ScZrS [P4/nmm], (100) surface, 7.2 Å film by r²SCAN => mean distance to the nearest neighbour 2.545 Å, distance between the film's outermost nuclei 5.772 Å, shortest distance between two atoms 2.475 Å
monoclinic Sn3PtS7Se [No. 8] by rSCAN => calculated widest gap near the Fermi level 1.046 eV, calculated gap between filled and empty levels 1.046 eV
TiPt, (110) thin film, about 8 Å thick, with Ni for the outermost Pt by HISS => work function 3.99 eV
monoclinic Ta2PtPd4 (100) surface [No. 12], 8.9 Å film by PET-OMAD-S (machine-learned potential) => surface energy 2.25 J/m2
Co3PdNi6 [P21/m], Ag substituting for Pd, 1 in 4 by r²SCAN => density of states within about 0.4 eV of the Fermi level 0.957 states/eV per atom, spin polarisation near the Fermi level -70.69 %, net spin moment of the cell 40.46 μB, largest spin moment on one atom 2.037 μB
orthorhombic TaNb2Ge6 [No. 21], bismuth replacing germanium (next to 5 Ge, 2 Nb and 3 Ta), 4.17% Bi by PBEsol => density of states within about 0.4 eV of the Fermi level 0.357 states/eV per atom
monoclinic In3AsSb2 (100) surface [No. 12], 9.1 Å film by r²SCAN+D4 => work function 4.37 eV
orthorhombic LaPtGe2 [No. 63] by rev-vdW-DF2 => density of states within about 0.2 eV of the Fermi level 0.362 states/eV per atom
orthorhombic HfZr2Rh2NiAl3 [No. 38] by MACE-MPA-0 (machine-learned potential) (remark: without LO-TO splitting) => top optical phonon 302 cm-1
trigonal PdPtGe [No. 157], aluminum replacing germanium (next to 6 Pd and 3 Pt), 1 in 9 by rMS-RPBEl => density of states within about 0.4 eV of the Fermi level 0.267 states/eV per atom
orthorhombic IrB (100) surface [No. 63], 10.1 Å film by HSE06 => density of states within about 0.2 eV of the Fermi level 0.190 states/eV per atom
trigonal Mo2VSe2Te4 [No. 156], bismuth replacing selenium (site 1 of 2), 1 in 8 by rVV10 (remark: doubtful) => substitution energy 1.58 eV
cubic ZrNbCo4 [No. 216] by PBEsol+DMFT => largest lasting moment of a d shell in the paramagnet 0.230 μB, largest instantaneous moment of a d shell 1.767 μB, mass enhancement of the quasiparticles 1.381
hexagonal Sc6NiGa2 [No. 189], neutral antisite gallium on the scandium sublattice (13-fold site), 27-atom cell by r²SCAN+rVV10 => density of states within about 0.4 eV of the Fermi level 0.751 states/eV per atom, spin polarisation near the Fermi level 30.78 %, largest spin moment on one atom 0.400 μB
tetragonal Sr3SiO5 [No. 130], indium replacing strontium (6-fold site), 1 in 12 by PBEsol => net spin moment of the cell 1 μB, largest spin moment on one atom 0.175 μB
LaCoO3 [R-3c] by HSE06 => lattice constant a 5.394 Å, lattice constant c 12.95 Å; vs observed: a = 5.433, c = 13.074 Å (rhombohedral perovskite)
B20 CoSi by HSE06 => calculated widest gap near the Fermi level 0.211 eV, calculated gap between filled and empty levels 0.000 eV
hexagonal HfTi3C2 [No. 194], neutral nitrogen interstitial defect, 48-atom cell, from the pure elements by HSE06 (remark: doubtful: it includes the strain energy of another functional's geometry) => defect formation energy -3.83 eV
cubic Sr2HfAlO6 [No. 225], zirconium replacing strontium, 1 in 8 by r²SCAN+D3(BJ) => substitution energy -3.68 eV
tetragonal Pd12AuIn3 [No. 123], neutral palladium-site vacancy (site 3 of 5), 32-atom cell by BEEF-vdW => density of states within about 0.4 eV of the Fermi level 0.780 states/eV per atom
wolframite-type NiMoO4 (001) surface, 9.7 Å film by PBEsol (remark: not the ground state) => electron affinity 6.10 eV
cubic HfPtNiIn (110) surface [No. 216], 11.3 Å film by PBEsol => density of states within about 0.2 eV of the Fermi level 0.584 states/eV per atom
trigonal CuPtF6 [No. 163], neutral native copper interstitial, 48-atom cell by PBEsol => density of states within about 0.4 eV of the Fermi level 0.394 states/eV per atom, spin polarisation near the Fermi level -80.11 %, net spin moment of the cell 5 μB, largest spin moment on one atom 0.657 μB
tetragonal MgZr3Ti2 [No. 123] by SevenNet-l3i5 (machine-learned potential) => lowest optical phonon at the zone centre (negative if imaginary) 51.19 cm⁻¹